When a Zn-on-Ga substitution in GaTe (space group P-3m1) (1 out of 18) is calculated with SevenNet-l3i5 (machine-learned potential), the substitution energy E<sub>sub</sub> is 0.01 eV.

When a Si-on-P substitution in cristobalite-type BPO<sub>4</sub> (space group I-4) (1 out of 5) is calculated with DFT (r2SCAN) (remark: doubtful), the substitution energy E<sub>sub</sub> is 1.57 eV.